According to r²SCAN+rVV10, MoCl5 adsorbed on a full inhibitor layer of (dimethylamino)trimethylsilane (bound by SiMe3(NMe2) + H* → SiC3H9* + C2H7N; 3.9 per nm²), less one molecule per cell, on a-Ta2O5 (4.7 OH/nm²) (1.27 nm² of surface per supercell) (remark: one patch of a glass that a learned potential made; the slab has a lower form) has a shortest distance from the molecule's Cl to an inhibitor's H of 2.69 Å, a vertical distance of the precursor's Mo above the undisturbed layer's highest heavy atom of 1.3 Å and a net Bader charge on the adsorbed molecule of -0.02 e.

At the r2SCAN meta-GGA level, polar orthorhombic (Pca21) ZrO2 with Gd on 6.25% of the cation sites, Ga on 6.25% of the cation sites and compensating vacancies on 3.12% of the O sites (stress-free, one quasi-random Zr28Gd2Ga2O62 cell, single domain, axis 1 the long one and 3 along the polarization as counted from fluorite) (remark: not checked against measurements) shows a C11 of 271 GPa, a C22 of 309 GPa, a C33 of 365 GPa, a C23 of 126 GPa, a C13 of 87 GPa and a C12 of 124 GPa.

According to r²SCAN+rVV10//rev-vdW-DF2, NiF* → Ni* + F* on NiSi(111) (Ni/Si termination) (remark: this method puts whole depositions too far uphill; a bond is so stretched that an adsorbate may be little more than its pieces) has a reaction energy with each species adsorbed separately of -1.09 eV.

According to r²SCAN+rVV10, one Ne atom in borophosphosilicate glass with three B and two P to 14 Si (modelled as Si28B6P4O75) (at one cell's bottleneck, in a ring of 5 Si, 1 B, 1 P and 7 O atoms, centred 2.25 Å from the nearest atom of the undisturbed glass, closest contact Ne to B 2.47 Å, at the transition state) (remark: the glass is a bond-switching model) has a neon partial charge from Bader analysis of -0.02 e, a Δr_max of the host atoms of 0.31 Å and an E_strain (glass) of 0.11 eV.

At the rev-vdW-DF2 level, solid Ti(C8H11)2Cl2 (C8H11 has SMILES Cc1c[c-](C)cc1C) (molecular crystal, space group C2/c, 2 formula units per primitive cell) shows a calculated density of 1.489 g/cc and a lattice parameter along the unique axis of 6.560 Å.

At the r2SCAN meta-GGA level, Re substituting for Mo at the Σ5 (310)[001] symmetric tilt grain boundary in bcc Mo (one Re atom per 0.31 nm² of boundary, pulled along its normal at 0 K with the lateral lattice held, 52-site bicrystal 5.2 Å across at its narrowest with boundaries 13 Å apart, strain counted from the clean bicrystal's length) (remark: not fully relaxed) shows a r_void (largest void, to the closest nucleus) at 15% applied strain of 2.9 Å and a largest lateral slip between neighbouring atoms (at 15% strain) of 2.1 Å.

At the PBEsol on rescaled r²SCAN geometries level, the V_Ti–B complex in titanium aluminide [P4/mmm, No. 123] (B coordination: 4 Ti + 8 Al) (remark: not checked against measurements; run without spin, though r2SCAN would give the crystal moments) shows a binding energy of interstitial boron to the vacancy excluding ZPE (positive for attraction) of 0.35 eV.

According to r²SCAN+rVV10, a 4-atom Ag cluster on Ag(111) (lowest form found, unreacted with the surface) (remark: this method missed its lab check) has an Eb/n relative to isolated adatoms (positive = attractive) of 0.24 eV, an energy cost of splitting off one atom as an isolated adatom of 0.49 eV, a formation energy per metal atom (reference: bulk metal) of 0.53 eV, an average energy per atom needed to remove all atoms of the cluster from the surface to vacuum as free atoms of 2.64 eV and an energy to split into supported clusters of 2 and 2 atoms of 0.69 eV.

At the HSE06 hybrid DFT level, B4 Os3 Sc1 [Cmcm, No. 63] (r²SCAN geometry, a < c < b setting) shows a G/A (ballistic) across (001) of 0.292 ×10¹⁵ S/m², a G/A (ballistic) across (100) of 0.270 ×10¹⁵ S/m², a G/A (ballistic) across (010) of 0.0490 ×10¹⁵ S/m², a G/A (ballistic) across (110) of 0.262 ×10¹⁵ S/m², a G/A (ballistic) across (101) of 0.279 ×10¹⁵ S/m² and a G/A (ballistic) across (011) of 0.230 ×10¹⁵ S/m².

According to ωB97M-V/C-PCM//B3LYP-D4, the Si-C bond-breaking step in wet etching of low-k SiCOH (modeled by the Si(OSiH3)(OH)2-CH3 cluster) by HF in water (3 additional explicit H₂O, etchant at 1 mol L⁻¹, alternative pathway (associative) rather than the lowest found) (remark: this method missed its lab check) has an activation free energy at 25 °C (largest rise from the reactants or any earlier minimum) of 170.5 kJ/mol.

According to ωB97M-V//ωB97X-D3(BJ), gaseous C6H4I (SMILES Ic1[c]cccc1) (remark: not checked against measurements) has a first adiabatic ionization energy of 8.18 eV.

At the r²SCAN+rVV10 level, the reaction Si-O + H2O → Si-OH + H-O of one molecule with one Si-O bond in Y2Si2O7 (amorphous) (at one 1.64 Å bond picked as typical, with the attacked Si bonded to 4 O, and the leaving O to 1 Si and 2 Y at angles of 97° and 124° to the bond, at the transition state) (remark: a learned potential made the glass; other bonds change too; the highest of 2 saddles; a higher saddle may lie on the way) shows an imaginary wavenumber ν̃‡ with the spectator glass atoms fixed of 220 1/cm, a r(Si_attacked–O_leaving) of 1.74 Å, a separation between the Si under attack and the incoming molecule's O of 2.21 Å, a separation of the migrating hydrogen from the molecule-derived oxygen of 1.51 Å and an interatomic distance between the departing O and the migrating H of 1.02 Å.